Calculated properties

According to rev-vdW-DF2, the elementary step CHCCCH2CHC* + O* → CHCCCHCHC* + OH* on Rh(211) (remark: not checked against measurements) has a ΔE_rxn (species adsorbed separately) of -0.21 eV.
At the r2SCAN on r2SCAN+rVV10 geometries level, the reaction Si-CH3 + H2 → Si-H + CH4 of one molecule with one Si-CH3 bond in porous organosilica glass (SiCOH) with Me/Si = 2/3 (simulation cell: Si27C18O45H54) (one representative site, d(Si–C) = 1.84 Å, attacked Si bound to 3 O + 1 C, leaving C to 3 H + 1 Si, ∠Si–C–X = 111°, 111°, 112°) (remark: the same calculation in r2SCAN+rVV10 missed its lab check on reaction energies; the glass is a bond-switching model) shows an E(reacted glass) + E(gas-phase by-product) − E(pristine glass) − E(gas-phase reactant) of -0.14 eV.
According to r2SCAN+rVV10//rev-vdW-DF2, dissociation of adsorbed AlCl4 into AlCl3* and Cl* on Al-terminated RuAl(100) (remark: this method puts whole depositions too far uphill) has a ΔE_rxn (species adsorbed separately) of 0.11 eV.
At the RPBE//r2SCAN+rVV10 level, the reaction W(CO)6 → W(CO)5* + CO* on clean (110) facet of W (lateral cell area: 1.13 nm²) (remark: not checked against measurements; other bonds change too) shows a reaction energy from the separated reactants to the adsorbed products, with the surface annealed of -2.67 eV.
At the r2SCAN+rVV10//rev-vdW-DF2 level, SiBr2* → SiBr* + Br* on Si-terminated C54-TiSi2(111) (17.6 preadsorbed Si/nm²) (simulation cell of 1.36 nm² in the surface plane) (remark: not checked against measurements; the surface itself rearranges; the layer rearranges into a lower form than its reference; the layer has a lower arrangement that the search missed; the search may have missed a lower arrangement of the layer) shows a ΔE_rxn (species adsorbed separately) of -0.34 eV.
At the rev-vdW-DF2 level, the reaction of adsorbed BH3 with adsorbed F to give adsorbed BH2 and adsorbed HF on Mo(110) pre-covered with 7.1 F atoms per nm² (simulation cell of 1.12 nm² in the surface plane) (remark: not checked against measurements; the layer rearranges into a higher form than its reference, and a lower one may exist; an adsorbed state may be short-lived) shows a ΔE_rxn (species adsorbed separately) of 1.02 eV.
At the optB88-vdW//rev-vdW-DF2 level, CH3CH2CH3* dissociation to CH3CH2CH2* + H* on the (110) face of the γ phase of TiAl, Al-terminated (remark: not checked against measurements) shows a ΔE_rxn (species adsorbed separately) of 0.19 eV.
According to rev-vdW-DF2//r2SCAN+rVV10, the reaction aniline → NHPh* + H* (by N-H scission) on bare amorphous Al2O3 (1.11 nm² cell) (remark: not checked against measurements; one patch of a glass that a learned potential made) has a ΔEr for forming the adsorbed products from the non-interacting reactants of -1.56 eV.
At the RPBE//rev-vdW-DF2 level, the CH3N* → CH3* + N* step on the Si-terminated PtSi(011) slab (axes b < a < c) (remark: not checked against measurements; the surface itself rearranges) shows a ΔE_rxn (species adsorbed separately) of -0.08 eV.
At the r2SCAN+rVV10 level, the reaction Ta-O + HF → Ta-F + H-O of one molecule with one Ta-O bond in amorphous-phase Ta2O5 (3 typical bonds, averaged) (remark: this method missed its lab check on reaction energies; a learned potential made the glass; the search is unsure in glasses with a metal; many such bonds gave no path; at some sites the attacked bond doesn't fully break) shows a reaction energy ΔE referenced to the isolated molecule and the bare glass, negative if favorable of 0.23 eV.
According to r2SCAN+rVV10//rev-vdW-DF2, the bond scission of adsorbed AlHCl2 that gives AlHCl* and Cl* on cobalt (0001) (remark: this method puts whole depositions too far uphill; a bond is so stretched that an adsorbate may be little more than its pieces) has a ΔE_rxn (species adsorbed separately) of -0.06 eV.
At the optB88-vdW//rev-vdW-DF2 level, the surface dissociation step CH2CNH* + * → CH2CN* + H* on Ni/Si-terminated NiSi(111) (remark: not checked against measurements) shows a ΔE_rxn (species adsorbed separately) of -0.27 eV.
At the optB88-vdW//rev-vdW-DF2 level, dissociation of adsorbed SiHI into SiI* and H* on Si-terminated Mo3Si(110) (remark: not checked against measurements) shows a ΔE_rxn (species adsorbed separately) of 0.33 eV.
According to RPBE//r2SCAN+rVV10, the reaction N-H* + N-TiCl3* → (N)2TiCl2* + HCl (later ligand exchange; following N-H* + TiCl4 → N-TiCl3* + HCl; the grafted Ti is bonded to one N and two NH of the surface) on TiN(111), with a full layer of NH in the places of the next N (0.93 nm² cell) (remark: not checked against measurements) has a reaction energy to the separated products of 0.23 eV, an E_rxn, adsorbed final state, no desorption of 0.42 eV and a desorption energy of the gaseous product of -0.19 eV.
According to RPBE//rev-vdW-DF2, the reaction Ni(CH3NC(CH3)NCH2)(Me-amd)* → Ni(Me-amd)* + CH3NC(CH3)NCH2* on Al/Ni-terminated NiAl(110) (Me-amd: N,N'-dimethylacetamidinate) (remark: this method puts whole depositions too far uphill) has a ΔE_rxn (species adsorbed separately) of -0.80 eV.
At the r2SCAN+rVV10//rev-vdW-DF2 level, the reaction AlH3F* → AlH2F* + H* on Al-terminated Al3Ta(110) (remark: this method puts whole depositions too far uphill) shows a ΔE_rxn (species adsorbed separately) of 0.10 eV.